According to r²SCAN, Ti₂HfN in No. 12 has a net spin moment of 0.0 μB per atom.

According to PBE0, scheelite LuLiF₄ has a net spin moment of 0.0 μB per atom.

According to r²SCAN, Tm₃N₂S in No. 164 (remark: 4f moments left out) has a net spin moment of 0.0 μB per atom.

According to r2SCAN+rVV10, Ba4Zr3O10 in I4/mmm has a net spin moment of 0.0 μB per atom.

At the r²SCAN level, MgSc₂N in No. 194 shows a net spin moment of 0.0 μB per atom.

According to r2SCAN+rVV10, Pb₄NaS₅ in No. 87 has a net spin moment of 0.0 μB per atom.

According to rev-vdW-DF2, LaCa₇N₃ in No. 156 has a net spin moment of 0.0 μB per atom.

According to r2SCAN+rVV10, In₃PTe₃ in No. 31 has a net spin moment of 0.0 μB per atom.

According to r²SCAN, Ti₃GaN₄ in No. 221 has a net spin moment of 0.0 μB per atom.

According to r²SCAN, HfTiSb in Pnma has a net spin moment of 0.0 μB per atom.

According to r2SCAN+rVV10, MnLuSi in No. 62 has a net spin moment of 0.0 μB per atom.

At the r2SCAN+rVV10 level, BiAlCdTe in No. 31 shows a net spin moment of 0.0 μB per atom.